{"formula": "PdLi₃ (111) surface", "sg": "Fm3̄m", "case": "top layer half a plane of Li, then Li and Pd", "xc": "r2SCAN", "electron work function [eV]": 2.9}
{"formula": "Pt₂BaSb₂ (111̄) surface", "sg": "C2/m", "case": "top layer half a plane of Ba, then Pt", "xc": "r2SCAN", "electron work function [eV]": 2.7}
{"formula": "Ga₃Pd₂Y (101̄1) surface", "sg": "P6/mmm", "case": "top layer half a plane of Pd, then YGa₂", "xc": "r2SCAN", "electron work function [eV]": 4.0}
{"formula": "fluorite-type NpH₂ (100) surface", "case": "top layer half a plane of H, then Np", "xc": "r2SCAN", "electron work function [eV]": 3.5}
{"formula": "TaAs2", "sg": "C2/m", "case": "(10-1) surface, ending in As over As and Ta", "xc": "r2SCAN", "electron work function [eV]": 5.0}
{"formula": "NdCu4Al8", "sg": "I4/mmm", "case": "(100) surface, ending in Al over Al and 4 Cu", "xc": "r2SCAN", "electron work function [eV]": 4.4}
{"formula": "Heusler GaNbCo₂ (111) surface", "case": "top layer Nb, then Co", "xc": "r2SCAN", "electron work function [eV]": 3.1}
{"formula": "SnFeZnO₄ (001) surface", "sg": "Imma", "case": "top layer Zn, then 2 O", "xc": "r2SCAN", "electron work function [eV]": 3.4}
{"formula": "ReBe2", "sg": "P63/mmc", "case": "(10-11) surface, ending in ReBe over Be", "xc": "r2SCAN", "electron work function [eV]": 5.0}
{"formula": "Ru₅Nb₃B₂ (100) surface", "sg": "P4/mbm", "case": "top layer B, then Ru", "xc": "r2SCAN", "electron work function [eV]": 4.6}
{"formula": "PuB₆ (100) surface", "sg": "Pm3̄m", "case": "top layer half a plane of Pu, then B", "xc": "r2SCAN", "electron work function [eV]": 3.6}
{"formula": "MoRh₂O₆ (001) surface", "sg": "P4₂/mnm", "case": "top layer half a plane of MoO₂, then 2 O", "xc": "r2SCAN", "electron work function [eV]": 6.0}